DFT results

DFT (r2SCAN) gives fcc Rh(100) with one adsorbed Rh atom per cell (116 Å² surface cell) a mean adsorbate–surface bond length d(Rh–Rh) of 2.52 angstrom.